Within HISS, a neutral Ir-on-Zn antisite in Ir7Zn (space group Fm-3m) (32-atom cell) (remark: doubtful) is found to have a density of states within about 0.4 eV of the Fermi level of 0.495 states/eV per atom. C₃Ta₂Ti (space group P3̄m1, #164) was studied in GGA-PBEsol, where its density of states within about 0.4 eV of the Fermi level equals 0.306 states/eV per atom. Within HSE12, ordered Sc₅Sn₀.₅Si₀.₅Se₄ (space group P4/m, #83) is found to have a density of states within about 0.4 eV of the Fermi level of 0.325 states/eV per atom. Within r²SCAN+SOC, neutral interstitial C in AgHf₂Pd₃ (space group P4mm, #99) (24-atom cell) is found to have a density of states within about 0.4 eV of the Fermi level of 0.312 states/eV per atom. Within r²SCAN+SOC, neutral interstitial C in AuH₃Ti₃ (space group Pm3̄n, #223) (28-atom cell) is found to have a density of states within about 0.4 eV of the Fermi level of 0.473 states/eV per atom. Within HSEsol, an As substitutional on Si (next to 4 Co and 6 Si) in CoMoRuSi₃ (space group R3m, #160) (1 in 18) (remark: doubtful: the cell isn't fully relaxed) is found to have a density of states within about 0.4 eV of the Fermi level of 0.242 states/eV per atom. Within r²SCAN, Al₄NiPtRu₂ (space group Pmm2, #25) is found to have a density of states within about 0.4 eV of the Fermi level of 0.264 states/eV per atom. A neutral Y vacancy in Ga₉ScY₂ (space group P4/mmm, #123) (48-atom cell) was studied in HSE, where its density of states within about 0.4 eV of the Fermi level equals 0.334 states/eV per atom. Within BEEF-vdW, TaMo7 (space group P4/mmm) is found to have a density of states within about 0.4 eV of the Fermi level of 0.551 states/eV per atom. C₈CoRu₃Sc₄ (space group I4̄2m, #121) was studied in r²SCAN, where its density of states within about 0.4 eV of the Fermi level equals 0.421 states/eV per atom and its energy of mixing from ScRuC2 and ScCoC2 in the P4/nmm structure equals -0.707 meV/atom. Within GGA-PBEsol, NbRh (space group Pmma, #51) is found to have a density of states within about 0.4 eV of the Fermi level of 0.889 states/eV per atom. AlMo₂W (space group P4/mmm, #123) was studied in HSE, where its density of states within about 0.4 eV of the Fermi level equals 0.560 states/eV per atom, its shear modulus (Hill average) equals 101.1 GPa, its Young's modulus (Hill average) equals 267.1 GPa, its elastic constant C11 equals 340.7 GPa, its elastic constant C12 equals 209.2 GPa and its elastic constant C13 equals 178.7 GPa.